compound; symmetry; functional; volume [Å³/atom]
CsNaTe; P4/nmm; HSEsol; 39.1
KScTe2; Fd-3m; r2SCAN+rVV10; 31.7